DFT results

Within r2SCAN shifted to the HSE06 gap, trigonal MgGeIrO6 (space group P-31c, trigonal) is found to have a refractive index at long wavelengths of 2.79, an electronic permittivity of 7.79, a refractive index at 589 nm of 3.92, a birefringence at long wavelengths of 0.512, a birefringence at 589 nm of 1.105 and an onset of direct absorption at 1 per μm of 1.63 eV.